Simulation summary

SrSb3 (space group C2/m) was studied in DFT-r2SCAN, where its atomic volume equals 33.0 Å³ per atom.
Ti4Ni15O24 (space group P-3m1) was studied in r²SCAN+U, where its shear modulus μ equals 81 GPa and its Young's modulus E equals 213 GPa.
Within an optimally tuned hybrid with spin-orbit coupling, SrSHI (space group P6_3mc) is found to have a computed energy band gap of 6.16 eV.
Within Eliashberg theory (on r²SCAN's linear response, with PBEsol's spin-orbit correction), Ta2N (space group P-31m) is found to have a λ × mean-squared phonon energy from r2SCAN (SOC correction included, if any) of 273 meV² and a logarithmic average phonon frequency ω_log of 16.6 meV.
Within DFT-r2SCAN, the (011) surface plane of SnZnCu2Te2Se2 (space group P1) is found to have an E_surf of 0.38 J/m2.
Within r²SCAN+D4, Sb3AsTe6 (space group Cm) is found to have an enthalpy of formation of -0.09 eV/atom.
Within DFT-r2SCAN, the (001) surface of SrHgCl4 (space group I41/a) is found to have an E_surf of 0.24 J/m2.
Within MPB, on r²SCAN with the gap of HSE06, ZnMg2N2 (space group I4/mmm) is found to have a minimum center-to-center spacing of two waveguides at a wavelength of 1550 nm of 2249 nm.
La2SrSe4 (space group I-42d) was studied in a fit to the RPA's screening (on r²SCAN's bands), where its range-separation parameter of the model dielectric function equals 1.27 Å⁻¹.
Within DFT-r2SCAN, Hf4N3 (space group R3m) is found to have a maximum on-site magnetic moment of 0.10 μ_B, a saturation magnetization of 0.09 T and an absolute value of the spin polarization at EF of 69 %.
CaCuAs (space group P63/mmc) was studied in perturbation theory (r²SCAN), where its electronic relative permittivity εel provided to AMSET equals 12.6.
Within HSE06, on the structure from r²SCAN, GaScO3 (space group C2/m) is found to have an ion-clamped dielectric constant from the HSE06 hybrid functional of 3.60.